| Formula | Space group | Functional | Calculated minimum direct energy gap [eV] |
|---|---|---|---|
| Na2InGaSe4 | I-4, #82 | HISS | 2.959 |